With r2SCAN+D3(BJ), we obtain for ordered Bi4Te1.5Se0.5S in Pm, #6 an energy of mixing from Bi4Se2S and Bi4Te2S in the R-3m structure of 1.760 meV/atom.